Computed values

- Gd10Si8O3 in P6/mmm: r2SCAN average Bader volume per Gd atom 17.9 Å³, average Bader volume per Si atom 25.8 Å³, average Bader volume per O atom 13.2 Å³